Simulation summary

In4As2PSb [I-4], ε_biax = +1% in the (001) plane by DFT (PBEsol) -> strain energy 1.203 meV per atom, half-trace of the in-plane stress tensor (compression negative) 0.669 GPa
CsScGeBr6 [P312], [11-20]–[0001] shear strain: +1.5% by DFT (PBEsol) -> strain energy 0.133 meV per atom, shearing stress 0.074 GPa
L12 CrNi3 [Pm-3m], -1% uniaxial strain along [001] by SevenNet-l3i5 (machine-learned potential) -> strain energy 0.530 meV per atom, σ (uniaxial, tension positive) -1.522 GPa
LiCuSc2Se4 [I-42m], [100]–[001] shear strain: +3.6% by rev-vdW-DF2 -> strain energy 1.225 meV per atom, shearing stress 0.432 GPa
K2ThBr6 [P-31m], -2% uniaxial strain along [11-20] by PET-OMat-S+D3(BJ) (machine-learned potential) -> strain energy 0.649 meV per atom, σ (uniaxial, tension positive) -0.245 GPa
ilmenite ZnSnO3, ε_[0001] = +3.6%, uniaxial by optB88-vdW -> strain energy 7.430 meV per atom, σ (uniaxial, tension positive) 5.815 GPa
YMoO3 [Pnma], ε_[001] = +1.2%, uniaxial by DFT (PBEsol) (remark: not the ground state; doubtful) -> strain energy 0.928 meV per atom, σ (uniaxial, tension positive) 2.176 GPa
Nb3Au [Pm-3n], +3% biaxial strain in the (111) plane by PET-OMat-S (machine-learned potential) -> strain energy 9.602 meV per atom, half-trace of the in-plane stress tensor (compression negative) 3.606 GPa